First-principles data

r2SCAN0 gives Ba₈LaZr₇O₂₄ in Pm3̄m a magnetic moment of 0.03 μB/atom. r2SCAN+rVV10 gives Cs₂Mg₂Te₃ in C2/m a magnetic moment of 0.00 μB/atom. DFT-r2SCAN predicts that Y₃Ni₄Si₄ in Immm has a magnetic moment of 0.00 μB/atom. DFT-r2SCAN predicts that Ba₂₄Cr₇O₄₄(SeO₄) in Cm has a magnetic moment of 0.00 μB/atom. DFT-r2SCAN gives Ag₆ZnGa in P4/mmm a magnetic moment of 0.00 μB/atom. DFT-HSE06 predicts that Li₂Ba₂CeO₅ in C2/m has a magnetic moment of 0.00 μB/atom. DFT-r2SCAN predicts that Ca₇MgIr₁₆O₄₈ in P1̄ has a magnetic moment of 0.00 μB/atom. DFT-PBEsol predicts that NbS in P6̄m2 has a magnetic moment of 0.00 μB/atom. DFT-r2SCAN gives Mg₁₆GaAl₁₂ in I4̄3m a magnetic moment of 0.00 μB/atom. DFT-HSE06 predicts that VO(SeO₃) in P2₁/c (remark: the magnetic order is undecided) has a magnetic moment of 0.00 μB/atom. r2SCAN+rVV10 predicts that Pb₄TeBr₆ in Cm has a magnetic moment of 0.00 μB/atom. DFT-r2SCAN gives Y₅ZrN₆ in C2/m a magnetic moment of 0.00 μB/atom. DFT-r2SCAN gives Mg₁₅Hf₄₈SnN₁₆ in Fmm2 a magnetic moment of 0.00 μB/atom. DFT-r2SCAN predicts that AgSi₂₃O₄₈ in P1 (remark: the magnetic order is undecided) has a magnetic moment of 0.04 μB/atom. r2SCAN+rVV10 predicts that CdInSbTe in Pmm2 has a magnetic moment of 0.00 μB/atom. DFT-r2SCAN predicts that Y₂Mo₃O₁₂ in Pba2 has a magnetic moment of 0.00 μB/atom. r2SCAN+rVV10 gives N₂S₃O₂ in C2/c a magnetic moment of 0.00 μB/atom. DFT-r2SCAN predicts that NaCl-type PrBi (remark: 4f moments left out) has a magnetic moment of 0.00 μB/atom. DFT-r2SCAN gives orthorhombic NiGe in Pnma a magnetic moment of 0.00 μB/atom. DFT-r2SCAN predicts that Ni₄Cu₅ in I4/mmm has a magnetic moment of 0.00 μB/atom. DFT-r2SCAN gives Ti₈ON₇ in Fm3̄m a magnetic moment of 0.00 μB/atom. DFT-HSE06 gives Ca₁₆PN₈F₇ in P1̄ (remark: the magnetic order is undecided) a magnetic moment of 0.00 μB/atom. r2SCAN+rVV10 predicts that HgCo(SeCN)4 in I-4 (remark: the magnetic order is undecided) has a magnetic moment of 0.21 μB/atom. DFT-r2SCAN predicts that CsCl-type CaCd has a magnetic moment of 0.00 μB/atom.